the formation of Hacac* and Ru(acac)* from Ru(acac)2* and H* on Ru(0001) (Hacac: acetylacetone (enol), acac: acetylacetonate) was studied in RPBE//rev-vdW-DF2 (remark: the saddle is only one stage's, and another may be higher; DFT didn't follow the whole path), where its transition-state energy relative to the separately adsorbed reactants equals 1.21 eV.